formula & symmetry & functional & volume [Å³ per atom] \\
\hline
CdHg$_4$S$_5$ & I-4m2, No. 119 & Stillinger-Weber (force field) & 25.1 \\
BaN$_8$Si$_6$ & Imm2, No. 44 & PBEsol & 12.0 \\